Simulation summary

With r2SCAN+rVV10, we obtain for Si2Cl6 on the fluorinated (111) surface of bixbyite In2O3 carrying 3.4 bridging F atoms per nm² (not dissociated, surface concentration 0.56E14 cm-2) (remark: at best metastable, as a reacted form is lower in r2SCAN+rVV10; a bond of the surface opens) a min. d(Cl–In), adsorbate Cl to surface In of 2.62 angstrom, a min. d(Si–O), adsorbate Si to surface O of 1.66 angstrom, a largest-magnitude change in Si-Cl bond length on adsorption (signed) of 0.326 angstrom and a largest-magnitude change in Si-Si bond length on adsorption (signed) of 0.044 angstrom.